DFT results

formula	space group	theory	remark	enthalpy of formation [eV atom⁻¹]
Fe3Co2Ni3	P4mm	HSE06 hybrid DFT	doubtful: it includes the strain energy of another functional's geometry	0.0
YSc2N3	P2_1/m	r2SCAN meta-GGA	-	-2.1
CaMgP2Se6	R3	MACE-MPA-0+D3(BJ) (machine-learned potential)	-	-0.8
Sc5CoAg4	P4/mmm	HSE06 hybrid DFT	doubtful: it includes the strain energy of another functional's geometry	-0.3
RhAl8	I4/mmm	DFT (PBEsol)	-	-0.2
Ta5VRhNi	Pmm2	PET-OMat-S (machine-learned potential)	-	-0.2
ScRu4Sn6	I-42m	SevenNet-l3i5 (machine-learned potential)	-	-0.3
Ba2SrCaSe2S2	P2/m	HSE06 hybrid DFT	-	-2.3